Simulation summary

Task: estimate the DFT-PBEsol result for ScIn2AlN4 in Cmmm (at 4.5 GPa) (remark: without LO-TO splitting).
Answer: highest optical phonon frequency at Γ 666 cm⁻¹

Task: estimate the r2SCAN+D3(BJ) result for Ta2Se in P4/nmm (+1% biaxial strain in the (001) plane) (remark: without LO-TO splitting).
Answer: highest optical phonon frequency at Γ 222 cm⁻¹

Q: What does PET-OMat-S (machine-learned potential) give for Hf2CSn MAX phase in P63/mmc (remark: without LO-TO splitting)?
A: The highest optical phonon frequency at Γ is 581 cm⁻¹.

Q: What does MACE-MPA-0 (machine-learned potential) give for TiVZn4 in P4/mmm (remark: without LO-TO splitting)?
A: The highest optical phonon frequency at Γ is 218 cm⁻¹.